{"formula": "trigonal Pa2SrBa3O9", "sg": "P-3m1", "xc": "DFT (r2SCAN)", "net moment [μB per atom]": 0.00}